Calculations on the (101̄0) facet of Ti₃Rh₄Au [R3̄m] (5.0-Å-thick slab) with WC yield an E_vac − EF of 3.98 eV.
Calculations on the (110) facet of HfZr₃NbN₅ [I4mm] (6.8-Å-thick slab) with optPBE-vdW yield an E_vac − EF of 2.74 eV.
With hybrid DFT (HSE06), we obtain for a (100) film of Sc2Al3Ge2 (about 10 Å thick (on the ordered crystal's own axes), with Mg for the outermost Al) an E_vac − EF of 3.36 eV.
With hybrid DFT (HSE06), we obtain for a (110) film of MnCoPtGa (about 8 Å thick) an E_vac − EF of 4.70 eV.